Calculated properties

baddeleyite (zirconia), Hf dopant on a Zr site complexed with a Mg dopant on a Zr site, charge -1, spin 1/2, about C1 symmetry, nucleus: Zr with 7 O at 2.03 to 2.25 Å, 2.2 Å from the atom with the most spin
functional: hybrid DFT (HSE06)
remark: this charge is never the stable one
⁹¹Zr quadrupole coupling constant C_Q: 16.8 MHz
η: 0.68
∫(ρ↑ − ρ↓) dV over the atom's Voronoi cell: -0.012 electrons
local s-channel spin population (PAW-sphere projection): -0.003 electrons
PAW-sphere p spin population of the atom: -0.001 electrons
atomic d spin population ρ_d (PAW sphere): -0.010 electrons